| Crystal | System | Functional | Remark | Result |
|---|---|---|---|---|
| elementary step Cl2_ads → 2 Cl_ads at the Si-terminated NiSi2(111) surface | - | optB88-vdW//rev-vdW-DF2 | the same calculation in rev-vdW-DF2 missed its lab check; no saddle, as the path falls straight to the products; a reactant or product has no intact minimum | highest energy on the proposed pathway, relative to the vapour-phase reactant -0.35 eV |
| the reaction Ir(acac)(CO)2* → Ir(CO)2* + acac* on Ir(111) precovered with 11.2 Al per nm² | 1.61 nm² cell, acac: acetylacetonate | optB88-vdW//rev-vdW-DF2 | the same calculation in rev-vdW-DF2 missed its lab check on clean surfaces' barriers; the surface itself rearranges; the layer rearranges into a higher form than its reference, and a lower one may exist; the search may have missed a lower arrangement of the layer; no saddle was found on the path | highest energy on the proposed pathway, relative to the vapour-phase reactant -4.05 eV |
| the reaction CoCp(CO)2* → Co(CO)2* + (Cp)* on Co/Si-terminated CoSi(100) precovered with 2.6 N(CH3)2 per nm² | 1.56 nm² cell | RPBE//rev-vdW-DF2 | no saddle, and the path may rise further | highest energy on the proposed pathway, relative to the vapour-phase reactant 0.46 eV |
| O2* → 2 O* on CO-precovered Ru(0001) (5.9 CO/nm²) | 1.02 nm² cell | RPBE//rev-vdW-DF2 | any barrier to entering the layer is left out; no saddle, as the path falls straight to the products | highest energy on the proposed pathway, relative to the vapour-phase reactant -1.21 eV |
| MoO2F2(ads) → MoO2F(ads) + F(ads) on Mo(110) at a Si precoverage of 10.7 nm⁻² | 1.12 nm² cell | optB88-vdW//rev-vdW-DF2 | the same calculation in rev-vdW-DF2 missed its lab check on clean surfaces' barriers; no saddle, as the path falls straight to the products | highest energy on the proposed pathway, relative to the vapour-phase reactant -2.18 eV |
| reaction Mo((CH3)3CN)2(N(CH3)2)2* → Mo((CH3)3CN)2(N(CH3)2)* + N(CH3)2* on Si-terminated tetragonal MoSi2(112) precovered with 3.6 I per nm² | 1.65 nm² cell | RPBE//rev-vdW-DF2 | any barrier to entering the layer is left out; no saddle was found on the path | highest energy on the proposed pathway, relative to the vapour-phase reactant 2.38 eV |
| PF3* → PF2* + F* on the Al-terminated Ni2Al3(10-11) surface | - | RPBE//rev-vdW-DF2 | no saddle, as the path falls straight to the products; further bonds break past the saddle; the top lies below the separated reactants or products | highest energy on the proposed pathway, relative to the vapour-phase reactant -1.25 eV |
| dissociation of adsorbed Al(CH3)3 into adsorbed Al(CH3)2 and CH3 on the Al/Co-terminated CoAl(110) surface bearing 3.3 PF3 per nm² | 0.91 nm² cell | r²SCAN+rVV10//rev-vdW-DF2 | the same calculation in rev-vdW-DF2 missed its lab check on clean surfaces' barriers; the energy of spin polarization is rev-vdW-DF2's; no saddle, as the path falls straight to the products; the slab's lower magnetic state isn't used; DFT didn't follow the whole path | highest energy on the proposed pathway, relative to the vapour-phase reactant -1.00 eV |
| Si2H6* dissociation to 2 SiH3* on the Si termination of NbSi2(10-12), precovered with 5.2 I per nm² | 1.53 nm² cell | RPBE//rev-vdW-DF2 | the layer rearranges into a higher form than its reference, and a lower one may exist; any barrier to entering the layer is left out; no saddle, and the path may rise further | highest energy on the proposed pathway, relative to the vapour-phase reactant 2.36 eV |
| reaction Si2H6* → 2 SiH3* on Ni/Si-terminated NiSi(111) precovered with 1.9 Me-amd per nm² | 1.54 nm² cell, Me-amd: N,N'-dimethylacetamidinate | r²SCAN+rVV10//rev-vdW-DF2 | the same calculation in rev-vdW-DF2 missed its lab check on clean surfaces' barriers; the search may have missed a lower arrangement of the layer; the barrier may be far too high, as the top wasn't joined to the reactant; getting through the layer probably has a higher barrier; no saddle, as the path falls straight to the products | highest energy on the proposed pathway, relative to the vapour-phase reactant -0.18 eV |
| SiH3CH3* → SiH2CH3* + H* on Si-terminated PtSi(011) (b < a < c) with 17.7 Pt nm⁻² preadsorbed | 1.58 nm² cell | RPBE//rev-vdW-DF2 | no saddle was found on the path; the top lies below the separated reactants or products | highest energy on the proposed pathway, relative to the vapour-phase reactant 0.20 eV; E_max(covered) − E_max(clean) along the proposed path, each referenced to the gas -0.39 eV |
| reaction Rh(acac)(cod)* → Rh(cod)* + acac* on Rh(211) precovered with 5.6 Al per nm² | 1.78 nm² cell, acac: acetylacetonate, cod: 1,5-cyclooctadiene | optB88-vdW//rev-vdW-DF2 | the same calculation in rev-vdW-DF2 missed its lab check on clean surfaces' barriers; no saddle was found on the path | highest energy on the proposed pathway, relative to the vapour-phase reactant -3.39 eV |
| Zn(C2H5)Cl* → Zn(C2H5)* + Cl* on Ni(111) | - | RPBE//rev-vdW-DF2 | no saddle, as the path falls straight to the products; a reactant or product has no intact minimum | highest energy on the proposed pathway, relative to the vapour-phase reactant -0.45 eV |
| the reaction AlCl3* → AlCl2* + Cl* on Al-terminated Al3Ta(110) precovered with 17.9 Ta per nm² | 1.4 nm² cell | r²SCAN+rVV10//rev-vdW-DF2 | the same calculation in rev-vdW-DF2 missed its lab check on clean surfaces' barriers; no saddle, as the path falls straight to the products; a reactant or product has no intact minimum; further bonds break past the saddle | highest energy on the proposed pathway, relative to the vapour-phase reactant -5.09 eV |
| cleavage of one I atom from adsorbed SiHI3 to form SiHI2* and I* on the Sc/Si termination of ScSi(010) (axes chosen so that c < a < b) | - | RPBE//rev-vdW-DF2 | it probably has a faster way to split; no saddle, as the path falls straight to the products; a reactant or product has no intact minimum | highest energy on the proposed pathway, relative to the vapour-phase reactant -2.92 eV |